{"formula": "Pd2Si", "sg": "P-62m, No. 189", "case": "vacancy-mediated migration of Y, substituting for Pd, as a complex with a vacant Pd site", "xc": "optB86b-vdW on r2SCAN geometries", "remark": "not checked against measurements; activation energies built on it missed their lab check", "migration barrier (within the (001) plane) [eV]": 1.24, "upper bound on the migration barrier (in all three dimensions) [eV]": 2.31, "top of the highest hop in which the guest moves (above the lowest guest-vacancy pair) [eV]": 0.86}
{"formula": "metal–ferroelectric–metal stack (P4mm PbTiO3 (001) film, CoAl (001) electrodes with Co termination, short-circuited)", "case": "16 cation planes thick, TiO2 bottom and PbO top terminations, CoAl electrodes in the CsCl structure coherently strained to the film, atomically sharp monodomain model, upward polarization (toward the top interface), layer index counted from the interface P points away from", "xc": "r2SCAN+rVV10", "remark": "not checked against measurements", "out-of-plane polar cation-anion offset in cation plane 1 [Å]": 0.27, "out-of-plane polar cation-anion offset in cation plane 2 [Å]": 0.32, "out-of-plane polar cation-anion offset in cation plane 3 [Å]": 0.27, "out-of-plane polar cation-anion offset in cation plane 4 [Å]": 0.34, "out-of-plane polar cation-anion offset in cation plane 5 [Å]": 0.27, "out-of-plane polar cation-anion offset in cation plane 6 [Å]": 0.34}
{"formula": "amorphous In-Ga oxide (In:Ga = 2:1)", "case": "O atom (bonded to 1 In and 2 Ga; 3.25 Å from the defect) at interstitial H (charge +1; as a hydroxyl; nearest metals Ga at 2.4 Å, In at 2.6 Å, Ga at 2.7 Å, In at 2.7 Å and Ga at 2.8 Å)", "xc": "r2SCAN", "remark": "not checked against measurements; a learned potential made the glass; without the cell's charged background, about 0.2 eV higher per unit of positive charge; with the core hole its sign may differ", "initial-state O 1s binding-energy shift (relative to its element's mean in the defect-free film) [eV]": 0.05, "initial-state O 1s binding-energy shift (relative to the same atom without the defect) [eV]": 0.29}
{"formula": "InAlP2 in space group P-4m2 doped to 6.8×10²⁰ cm⁻³ with Se on the P sublattice (3.12% of sites)", "case": "atomically ordered alloy, neutral dopants on a regular lattice, r2SCAN cell of the dopant-free crystal, SOC off", "xc": "TASK on r2SCAN geometries", "remark": "the same calculation in HSE06 missed its lab check", "optical effective mass along c (undoped host with as many electrons in rigid bands) [m_e]": 0.373, "optical effective mass perpendicular to c (undoped host with as many electrons in rigid bands) [m_e]": 0.539}
{"formula": "otherwise bare GaP(110) surface", "case": "reaction AsH2* + H* → AsH* + H2(g) (elimination from an adsorbed fragment; the group's H leaves with the other site's H) at two bonded surface atoms (Ga-AsH2 and P-H), computational cell spanning 1.25 nm^2", "xc": "r2SCAN+rVV10", "H-H distance at the transition state (a bond that the reaction forms) [Å]": 0.89, "As-H distance at the transition state (a bond that the reaction breaks) [Å]": 1.88, "P-H distance at the transition state (a bond that the reaction breaks) [Å]": 1.98, "lower bound on the transition state's imaginary frequency [cm-1]": 327}
{"formula": "Ga DB backed by three As atoms near the In0.5Ga0.5As(110)/Al2O3 interface", "case": "1.2 Å into the In0.5Ga0.5As from interface 1, the upper (110) face of In0.5Ga0.5As against Al2O3, total charge +1, reaction: Ga-H → bare Ga + H in a nearby bond", "xc": "HISS", "remark": "one path at one site in one model; the bonds that change differ from those named; not checked against measurements", "energy of the transition state relative to the neutral passivated site alone and a hole at the valence edge of In0.5Ga0.5As [eV]": 1.08, "energy of the final state relative to the neutral passivated site alone and a hole at the valence edge of In0.5Ga0.5As [eV]": 0.82}
{"formula": "zinc-blende AlAs", "sg": "F-43m, No. 216", "case": "Ge substituting for Al (Ge_Al), total magnetization (μB): 0 for q = +1, 1 for q = 0", "xc": "DD-r2SCAN", "transition level above valence band (+1/0) [eV]": 1.94, "transition level below conduction band (+1/0) [eV]": 0.41}
{"formula": "amorphous ZrSiO4 network", "case": "reaction Si-O + H2 → Si-H + H-O of one molecule with one Si-O bond, at one 1.67 Å bond selected for low product energy, attacked Si coordinated by 4 O, leaving O by 1 Si and 2 Zr, its other bonds at 98° and 105° to the breaking bond", "xc": "r2SCAN+rVV10", "remark": "this method missed its lab check on reaction energies; a learned potential made the glass; the search is unsure in glasses with a metal", "reaction energy (from the free gas and the empty glass, negative if favourable) [eV]": 0.48}
{"formula": "SiH2I2 on Me-amd-precovered Co/Si-terminated CoSi(100) (3.2 Me-amd/nm²)", "case": "1.56 nm² cell, Me-amd: N,N'-dimethylacetamidinate", "xc": "rev-vdW-DF2", "remark": "it may split as it lands; the layer has a lower arrangement that the search missed", "I-Si bond length within the adsorbate [Å]": 2.47, "Si-H bond length within the adsorbate [Å]": 1.49}
{"formula": "θ-Al2O3", "sg": "C2/m, No. 12", "case": "H interstitial (H_i), charge -1, Cs symmetry, local vibrational mode: the highest of 3, an asymmetric Al-H-Al stretch", "xc": "PBEsol at r2SCAN's lattice", "harmonic wavenumber [cm-1]": 1978}
{"formula": "Hf(NH)F3* dissociation to Hf(NH)F2* + F* on the HfN(100) surface exposing both Hf and N", "xc": "harmonic transition-state theory on optB88-vdW//rev-vdW-DF2", "remark": "the same calculation in rev-vdW-DF2 missed its lab check on barriers", "log10 of the forward rate constant in s⁻¹ (200 °C)": -0.6, "log10 of the forward rate constant in s⁻¹ (300 °C)": 1.9, "log10 of the forward rate constant in s⁻¹ (400 °C)": 3.7, "log10 of the backward rate constant in s⁻¹ (300 °C, per site at unit coverages)": 6.4}
{"formula": "wurtzite BeO", "sg": "P63mc, No. 186", "case": "interstitial Ge diffusion, path: the lowest for long-range travel within one plane, charge 0", "xc": "HSE06", "remark": "a rival form or path lies close; not checked against measurements", "lowest principal value of the saddle's elastic dipole less the ground state's orientation average (positive if it expands the crystal) [eV]": -11.9, "middle principal value of the saddle's elastic dipole less the ground state's orientation average (positive if it expands the crystal) [eV]": 11.6, "highest principal value of the saddle's elastic dipole less the ground state's orientation average (positive if it expands the crystal) [eV]": 15.7}